First-principles data

CaMgC4 (space group Cm), (010) surface, 3.7 Å film by HSE06@PBE => ionization potential 7.6 eV
lead(II) oxide (PbO) (space group No. 129), freestanding sheet, 2L by rVV10 => ionization potential 4.5 eV
Al2 As1 Ga1 P2 (010) (space group No. 44), film 5.9 angstroms in thickness by DFT (PBEsol) => ionization potential 5.3 eV
Bi3 Sb1 Se3 Te3, freestanding sheet by SCAN => ionization potential 5.4 eV